crystal	space group	theory	ΔEf [eV/atom]
Mn2SnGe	P6/mmm	DFT (r2SCAN)	-0.03